{"formula": "(1 0 0) LaBa3B24 surface", "sg": "No. 123", "case": "top layer Ba3La, then 4 B and, on the other side, top layer 4 B, then 16 B", "xc": "DFT (r2SCAN)", "average surface energy [J m⁻²]": 2.31, "average isotropic surface stress (positive = tensile) [N/m]": -0.9}
{"formula": "(1 1 0) AlAgTeS surface", "sg": "No. 9", "case": "top layer Ag, then Te and, on the other side, top layer Te, then Al", "xc": "r²SCAN+rVV10", "average surface energy [J m⁻²]": 0.48, "average isotropic surface stress (positive = tensile) [N/m]": 0.6}
{"formula": "(10-11) Al7Au3Ca surface", "sg": "No. 167", "case": "top layer AuAl, then Ca and, on the other side, top layer Al, then Al and AuAl", "xc": "DFT (r2SCAN)", "average surface energy [J m⁻²]": 1.22, "average isotropic surface stress (positive = tensile) [N/m]": 0.5}
{"formula": "Ba2PdO2F2", "sg": "I4/mmm", "case": "(103) surface, ending in F over Ba and, on the other side, ending in O over F", "xc": "DFT (r2SCAN)", "average surface energy [J m⁻²]": 0.72, "average isotropic surface stress (positive = tensile) [N/m]": 0.8}